Simulation summary

DFT-r2SCAN gives a (110)-oriented surface of AgCu4Zn5 (No. 123) (6.0 Å thick film) an average DOS within approximately ±0.2 eV of the Fermi level of 0.343 states/eV per atom.
PET-MAD-S 1.6 (machine-learned potential) predicts that the point defect Vac_{V}^{0} (site 1 of 4) in V6WGe (No. 38) (32 atoms per supercell, pure elements as reference) has an energy of formation of 2.8 eV.
DFT (LDA) predicts that a (010)-oriented surface of SrAgCrTe3 (No. 11) (4.2 Å thick film) has a magnetic moment per atom of 0.5 μB/atom.
HSE12 predicts that the point defect Bi_{Nb} (site 2 of 2) in NbSe2 (No. 194) (1 in every 12 substituted) has an average DOS within approximately ±0.4 eV of the Fermi level of 0.444 states/eV per atom.
HISS+SOC predicts that NbCoCuIn (F-43m) (remark: doubtful: the gap is so narrow that the bands may be inverted) has an effective mass of electrons of 0.78 mₑ.
DFT-HSE06 predicts that a (10-10)-oriented surface of La2Cu6P3 (No. 189) (12.4 Å thick film) (remark: doubtful) has an average DOS within approximately ±0.2 eV of the Fermi level of 0.294 states/eV per atom.
r²SCAN+rVV10 predicts that the point defect S_{Te} in hexagonal GaTe (No. 194) (1 in every 16 substituted) (remark: doubtful: it includes the strain energy of another functional's geometry) has a substitutional energy of -0.5 eV.
HSEsol gives the (100) surface of Ca2CdAsSb (Cmc21) (8.8 Å film) a calculated lowest direct bandgap of 1.099 eV.
DFT-PBEsol predicts that a (100)-oriented surface of Ca4LaSe5 (No. 139) (8.3 Å thick film) has a work function φ of 2.7 eV.
N12 predicts that MgHg2S3 (No. 8) has a volume of 24 Å³ per atom.
DFT-r2SCAN predicts that In2GaP3 (Cm) has a heat of formation of -0.4 eV per atom.
DFT-r2SCAN gives a neutral Fe-on-Hf antisite in Hf2MoFe3 (R-3m) (24-atom cell, from the pure elements) (remark: not the ground state) an energy of formation of 1.4 eV.
DFT-HSE06 predicts that InGaCuO4 (No. 8) has a highest spin magnetic moment among all atomic sites of 0.769 Bohr magnetons.
AM05 predicts that CsKAu2 (P4/mmm) has a volume of 34 Å³ per atom.
DFT-HSE06 predicts that the point defect Zr_{La} in LaF3 (No. 176) (1 in every 12 substituted) has a calculated widest DOS gap near the Fermi level EF of 7.252 eV, a calculated energy gap between occupied and unoccupied states of 1.934 eV, a net μ_spin per cell of 1 Bohr magnetons and a highest spin magnetic moment among all atomic sites of 0.649 Bohr magnetons. As measured, undoped LaF3 (P-3c1) has a band gap of 9.7 eV.
r²SCAN+D3(BJ) gives the point defect Al_{Se} (site 2 of 2) in γ-InSe (No. 160) (1 in every 14 substituted) a calculated energy gap between occupied and unoccupied states of 0.000 eV.
PBEsol+DMFT predicts that Pd substituting for Al in YAlO3 (Pnma) (25% Pd) has a highest long-lived on-site d-electron moment in the paramagnetic (PM) phase of 0.738 Bohr magnetons and an instantaneous d-shell moment (maximum over sites) of 1.178 Bohr magnetons.
mBEEF predicts that a (010)-oriented surface of InSbTe4 (No. 12) (4.3 Å thick film) has a calculated lowest direct bandgap of 0.478 eV.
DFT-PBEsol gives VMnGaC (No. 164) an average DOS within approximately ±0.4 eV of the Fermi level of 0.589 states/eV per atom, a degree of spin polarisation around EF of -2.29 % and a highest spin magnetic moment among all atomic sites of 2.035 Bohr magnetons.
r²SCAN0 gives RuAgF6 (P-31c) (remark: doubtful) a calculated widest DOS gap near the Fermi level EF of 2.722 eV.
DFT-r2SCAN predicts that Fe4Co4Ni5 (I4/m) has an average DOS within approximately ±0.4 eV of the Fermi level of 0.650 states/eV per atom, a degree of spin polarisation around EF of -59.72 % and a highest spin magnetic moment among all atomic sites of 3.060 Bohr magnetons.
DFT-r2SCAN gives the point defect V_{Pd}^{0} in AuCu3-type YPd3 (32-atom supercell) an average outward displacement of the defect's nearest neighbors of -0.018 angstrom and a largest displacement of a host atom of 0.061 angstrom.
DFT-PBEsol gives the (100) surface of NiAs-type IrSn (P63/mmc) (10.0 Å film) an average DOS within approximately ±0.2 eV of the Fermi level of 0.640 states/eV per atom.
DFT-r2SCAN gives a (100) film of RbCuF3 (about 12 Å thick, with H for the outermost F) a magnetic moment per atom of 0.1 μB/atom.
DFT-PBEsol predicts that YScVAsO8 (No. 119) has a harmonic average of the effective mass of holes over crystal directions of 3.597 mₑ, an arithmetic mean of the Voigt and Reuss shear moduli of 54.93 GPa, an isotropic Young's modulus in the Voigt–Reuss–Hill (VRH) scheme of 146.0 GPa, an elastic stiffness c11 of 243.1 GPa, an elastic stiffness c12 of 54.72 GPa and an elastic stiffness c13 of 97.91 GPa.
DFT-r2SCAN gives Ca4CoNi3O4 (No. 69) (remark: doubtful: it includes the strain energy of another functional's geometry) a heat of formation of -1.5 eV per atom.
DFT-r2SCAN gives a (100)-oriented surface of Ag2InBS4 (No. 82) (11.1 Å thick film) a conduction band minimum below the vacuum level of 3.6 eV.
DFT-HSE06 gives LaNbO4 (No. 13) a lattice constant a of 5.284 angstrom, a unit-cell parameter b of 5.711 angstrom, a lattice parameter c of 5.475 angstrom, a calculated density of 5.979 g cm⁻³, a mean distance to the closest neighbouring atom of 1.985 angstrom and a lattice angle β of the conventional cell of 95.93 deg. Experimentally, LaNbO4 (monoclinic, C2/c) has a density of 5.906 g/cm³ (powder, X-ray density, XRD unit cell).
DFT-PBEsol gives Y2Rh2Au (P4/mbm) a volume of 20 Å³ per atom.
DFT (LDA) gives the point defect Rh_{Al}^{0} (site 5 of 6) in Ir3RhAl6 (No. 156) (30-atom supercell) an average DOS within approximately ±0.4 eV of the Fermi level of 0.488 states/eV per atom.
DFT-r2SCAN gives the point defect V_{H}^{0} in hexagonal LaH3O3 (No. 176) (28-atom supercell) a net μ_spin per cell of 1 Bohr magnetons and a highest spin magnetic moment among all atomic sites of 0.871 Bohr magnetons.
DFT-PBEsol predicts that TaMoC2 (P4/mmm) (remark: doubtful) has a mixing enthalpy with respect to Fm-3m TaC and Fm-3m MoC of 2.436 meV/atom.